Formula & System & Theory & Lowest zone-centre optical phonon wavenumber [1/cm] \\
\hline
solid C15H30N3S6Sb (SMILES CCN(CC)C(=S)[S][Sb]([S]C(=S)N(CC)CC)[S]C(=S)N(CC)CC) & molecular solid, space group P21/c, 4 f.u. per primitive cell, ordered approximation to the disordered crystal & rev-vdW-DF2 & 19 \\
solid Tm(C2H12B2N)3(thf) (C2H12B2N has SMILES [BH3-][N+]([BH3-])(C)C) & P21/c molecular crystal with 4 formula units in the primitive unit cell & rev-vdW-DF2 & 28 \\